First-principles data

Q: What does MACE-MPA-0 (machine-learned potential) give for the W-Mo-Pd compound WMoPd4 (space group P4/mmm) (shear strain of +1.5% between the [001] and [110] directions)?
A: The strain energy is 1.118 meV atom⁻¹ and the τ is 1.548 GPa.

Q: What does DFT-r2SCAN give for ScAlN2 (scandium aluminum nitride) (space group R-3m) (remark: without LO-TO splitting)?
A: The top zone-centre optical mode is 702 cm^-1.

Q: What does DFT-PBEsol give for As2La8SSeTe4 (space group C2/m)?
A: The average DOS within approximately ±0.4 eV of the Fermi level is 0.492 states/eV per atom, the Hill-averaged shear modulus GH is 34.85 GPa, the Hill Young's modulus EH is 89.33 GPa, the Poisson's ratio from the Hill-averaged bulk and shear moduli is 0.282, the longitudinal wave velocity of the polycrystalline aggregate is 4.184 km/s and the polycrystalline transverse sound velocity is 2.306 km/s.

Task: estimate the RPA@r2SCAN result for ScSn2N3 (scandium tin nitride) (space group P-3m1).
Answer: ΔEf -0.2 eV/atom

Q: What does DFT-HSE06 give for SSeTe2Zn4 (space group C2)?
A: The cell parameter a is 8.277 angstrom, the lattice parameter b is 11.67 angstrom, the c lattice constant is 5.853 angstrom, the D_calc is 5.213 g/cm³ and the nearest-neighbor distance averaged over all atoms is 2.458 angstrom.

Q: What does DFT-r2SCAN give for Cd3Zn4Te7 (cadmium zinc telluride) (space group Cm)?
A: The polycrystalline transverse sound velocity is 1.855 km/s and the Debye characteristic temperature from elastic data is 196.1 K.

Q: What does DFT-PBEsol give for Co6Ge2NiSi2 (space group P3m1)?
A: The ΔEf is -0.3 eV/atom.

Task: estimate the DFT-PBEsol result for the Ta-Ni compound Ta3Ni4 (space group I4/mmm) (-2% uniaxial deformation along [100]).
Answer: cell volume per atom 13 Å3/atom

Task: estimate the DFT-HSE06 result for BaHfP2 (barium hafnium phosphide) (space group R-3m).
Answer: C33 159.1 GPa, C44 62.36 GPa, Poisson's ratio from the Hill-averaged bulk and shear moduli 0.235, longitudinal wave velocity of the polycrystalline aggregate 4.731 km/s, polycrystalline transverse sound velocity 2.785 km/s and Debye characteristic temperature from elastic data 316.5 K

Q: What does TPSS give for hexagonal SnTi3 (remark: doubtful: the average over energy may be far from the value at the Fermi level itself, and can even change the other way)?
A: The average DOS within approximately ±0.2 eV of the Fermi level is 1.101 states/eV per atom.

Task: estimate the DFT (LDA) result for Mo3WTe8 (molybdenum tungsten telluride) (space group Imm2).
Answer: cell volume per atom 24 Å3/atom

Q: What does DFT-HSE06 give for the Ag-Sn compound Ag5Sn2 (space group P4/mmm)?
A: The average DOS within approximately ±0.2 eV of the Fermi level is 0.239 states/eV per atom.

Task: estimate the MACE-MPA-0 (machine-learned potential) result for Cs2Sn2O5 (cesium tin oxide) (space group C2/m).
Answer: K0 46 GPa

Q: What does DFT-PBEsol give for Ba2MgUO6 (barium magnesium uranium oxide) (space group Fm-3m)?
A: The cell volume per atom is 15 Å3/atom.

Task: estimate the PBEsol+D3(BJ) result for CsCuBr2 (cesium copper bromide) (space group P4/nmm).
Answer: lowest zone-center optical phonon frequency (negative if imaginary) 29.62 cm^-1

Q: What does GLLB-SC give for Al3AuO6 (space group P-1) (at 2 GPa)?
A: The harmonic mean of the directional hole effective masses is 2.579 m_0.